Mo [Im-3m, cubic], randomly distributed Hf_Mo substitutional defects, 3.0 per 100 lattice sites, atoms at rest, averaged over directions by PBEsol + Kubo-Greenwood => residual resistivity 4.0 μΩ cm, residual resistivity per defect concentration 1.3 μΩ cm per % of sites
Al [Fm-3m, cubic], randomly distributed Ag_Al substitutional defects, 12.0 per 100 lattice sites, atoms at rest, averaged over directions by r2SCAN + Kubo-Greenwood on PBEsol geometries => residual resistivity 10.9 μΩ cm, residual resistivity per defect concentration 0.91 μΩ cm per % of sites